First-principles data

La3Rh2CuIn3 in P-62m, (10-10) surface, 19.5 Å film by r2SCAN+SOC -> N(E) within ~0.2 eV of E_F 0.604 states/eV per atom
YNi2In(11-20) slab in R-3m, 6.6 Å film by r2SCAN -> N(E) within ~0.2 eV of E_F 0.712 states/eV per atom
Ta4Cr(100) slab in I4/m, 7.2 Å film by PBEsol -> N(E) within ~0.2 eV of E_F 1.159 states/eV per atom
Hf4InC2Sb(11-20) slab in P-6m2, 8.3 Å film by HSE06 (remark: doubtful) -> N(E) within ~0.2 eV of E_F 0.389 states/eV per atom
MnFe2Co3(100) slab in Cmmm, 8.3 Å film by LDA -> N(E) within ~0.2 eV of E_F 1.297 states/eV per atom, DOS spin polarization near E_F -34.74 %, highest spin moment of any atom 3.809 μ_B
Y2NiZn, (110) surface slab, about 10 Å thick by PBEsol -> N(E) within ~0.2 eV of E_F 0.776 states/eV per atom
LaAuAs(11-20) slab in P3m1, 8.8 Å film by MS-PBEl -> N(E) within ~0.2 eV of E_F 0.395 states/eV per atom
HfPd2Ag(110) slab in P4/mmm, 9.6 Å film by LDA -> N(E) within ~0.2 eV of E_F 0.428 states/eV per atom
TaNb2Mo3 in Amm2, (010) surface, 6.4 Å film by HSE06 -> N(E) within ~0.2 eV of E_F 0.886 states/eV per atom
HfNi8 in I4/mmm by HISS -> N(E) within ~0.2 eV of E_F 0.262 states/eV per atom, DOS spin polarization near E_F -34.78 %, highest spin moment of any atom 0.717 μ_B
TaPd8 in I4/mmm, (100) surface, 16.5 Å film by HSE06 -> N(E) within ~0.2 eV of E_F 0.453 states/eV per atom
RuRhZnSn(110) slab in F-43m, 8.7 Å film by HSE06 (remark: doubtful) -> N(E) within ~0.2 eV of E_F 0.358 states/eV per atom
Sc2RuCo(110) slab in Fm-3m, 4.4 Å film by r2SCAN -> N(E) within ~0.2 eV of E_F 0.790 states/eV per atom, DOS spin polarization near E_F -35.26 %, highest spin moment of any atom 1.571 μ_B
TaIrNiZn(100) slab in I-4m2, 3.9 Å film by PBEsol -> N(E) within ~0.2 eV of E_F 0.574 states/eV per atom
Ca3AgIn2 in P4/mmm by rev-vdW-DF2 (remark: doubtful) -> N(E) within ~0.2 eV of E_F 0.511 states/eV per atom
AgCu2Sn4, (10-11) surface slab, about 7 Å thick (on the ordered crystal's own axes), with Bi for the outermost Sn by optPBE-vdW -> N(E) within ~0.2 eV of E_F 0.346 states/eV per atom